diamond cubic silicon, point defect Ta$_{i}$, most stable configuration of each charge state; DD-r2SCAN; isotropic principal value of the elastic dipole (positive if it expands the crystal) (charge -1, Fermi level at the valence band top) 2.4 eV